Relaxed structures from a DFT study of the gas-phase ligand exchange Ta(CH3)3Cl2 + Zn(C2H5)2 → Ta(C2H5)(CH3)2Cl2 + Zn(C2H5)(CH3)

They can include metastable forms and fragments. Learned potentials proposed many of the starting structures.

A free molecule (4 C, 2 Cl, 11 H and 1 Ta atoms, singlet), relaxed in ωB97X-D3(BJ):
18
pbc="F F F"
Ta -0.324 1.12 -0.074
C 1.609 0.245 0.261
H 2.186 0.994 0.832
H 2.115 0.116 -0.71
C 1.541 -1.08 1.027
H 2.547 -1.493 1.208
H 1.059 -0.951 2.009
H 0.974 -1.844 0.47
C -2.157 0.108 0.414
H -1.878 -0.825 0.938
H -2.754 -0.158 -0.47
H -2.766 0.712 1.104
C -0.361 -0.259 -1.746
H 0.502 -0.058 -2.404
H -0.345 -1.326 -1.472
H -1.279 -0.073 -2.33
Cl -0.263 1.704 2.202
Cl -0.405 3.069 -1.256

The products' complex (7 C, 2 Cl, 19 H, 1 Ta and 1 Zn atoms, singlet), relaxed in ωB97X-D3(BJ):
30
pbc="F F F"
Ta -1.386 -0.277 -1.362
C 1.55 2.766 0.646
H 1.785 2.668 -0.428
H 2.318 3.426 1.083
H 0.58 3.285 0.727
C -1.006 1.662 -2.187
H -0.448 1.606 -3.134
H -1.994 2.115 -2.395
H -0.467 2.316 -1.485
C -3.411 -0.871 -1.021
H -3.995 -0.056 -0.563
H -3.919 -1.218 -1.933
H -3.378 -1.707 -0.296
Cl -1.398 -1.222 -3.478
Cl -1.381 0.649 0.794
Zn 1.491 1.033 1.547
C 1.739 -0.643 2.534
H 2.187 -1.389 1.852
H 2.52 -0.451 3.293
C 0.502 -1.242 3.219
H 0.04 -0.533 3.926
H -0.284 -1.509 2.492
H 0.741 -2.158 3.788
C 0.251 -1.538 -0.816
H 0.165 -2.538 -1.268
H 0.3 -1.662 0.277
C 1.478 -0.782 -1.348
H 2.416 -1.181 -0.93
H 1.547 -0.844 -2.445
H 1.457 0.293 -1.089

The reactants' complex (7 C, 2 Cl, 19 H, 1 Ta and 1 Zn atoms, singlet), relaxed in ωB97X-D3(BJ):
30
pbc="F F F"
Ta 1.878 0.118 0.244
C 4.013 0.063 0.074
H 4.325 -0.969 -0.161
H 4.528 0.4 0.984
H 4.318 0.701 -0.774
C 0.869 1.89 -0.424
H 1.675 2.565 -0.774
H 0.196 1.715 -1.277
H 0.325 2.398 0.385
C 0.894 -1.649 0.958
H 0.195 -2.092 0.23
H 1.708 -2.385 1.114
H 0.383 -1.493 1.918
Cl 1.803 -0.725 -1.92
Cl 2.067 0.969 2.394
Zn -1.732 -0.079 -0.179
C -1.783 0.642 1.639
H -0.771 0.71 2.072
H -2.315 -0.094 2.27
C -2.478 2.009 1.738
H -1.956 2.78 1.145
H -3.516 1.973 1.367
H -2.522 2.382 2.777
C -1.857 -0.771 -2.002
H -1.162 -0.208 -2.649
H -2.87 -0.523 -2.372
C -1.606 -2.278 -2.161
H -0.575 -2.551 -1.882
H -1.75 -2.616 -3.202
H -2.284 -2.88 -1.532

An intermediate (7 C, 2 Cl, 19 H, 1 Ta and 1 Zn atoms, singlet), relaxed in ωB97X-D3(BJ):
30
pbc="F F F"
Ta -0.933 0.361 -1.404
C -0.991 -1.678 -2.119
H -0.543 -1.753 -3.123
H -2.048 -1.986 -2.211
H -0.488 -2.396 -1.453
C -1.053 -0.634 0.684
H -0.261 -1.349 0.96
H -1.874 -1.241 0.265
H -1.504 -0.246 1.617
C -2.961 0.848 -0.853
H -3.296 1.71 -1.448
H -3.53 -0.042 -1.189
H -3.177 1.042 0.204
Cl -0.809 2.775 -0.241
Cl -1.154 1.227 -3.549
Zn 0.178 1.185 1.082
C 1.22 0.709 -1.054
H 1.277 1.36 -1.952
H 1.757 1.322 -0.306
C 1.991 -0.599 -1.28
H 1.649 -1.142 -2.173
H 1.884 -1.279 -0.42
H 3.067 -0.403 -1.418
C 1.253 1.123 2.727
H 0.646 1.496 3.571
H 2.089 1.837 2.631
C 1.794 -0.277 3.05
H 0.98 -1.007 3.201
H 2.409 -0.292 3.968
H 2.428 -0.671 2.236

A free molecule (4 C, 2 Cl, 11 H and 1 Ta atoms, singlet), relaxed in ωB97X-D3(BJ):
18
pbc="F F F"
Ta -0.537 -0.078 0.092
C 1.358 -1.027 0.4
H 1.368 -2.035 -0.041
H 1.594 -1.117 1.472
C 2.347 -0.095 -0.315
H 3.373 -0.498 -0.299
H 2.082 0.048 -1.378
H 2.383 0.9 0.158
C -2.33 -0.885 0.933
H -2.016 -1.625 1.694
H -2.964 -1.392 0.192
H -2.916 -0.106 1.448
C -0.641 1.766 -1.001
H -1.651 2.182 -0.823
H 0.094 2.5 -0.636
H -0.51 1.626 -2.084
Cl -0.208 1.142 2.047
Cl -0.824 -1.308 -1.86
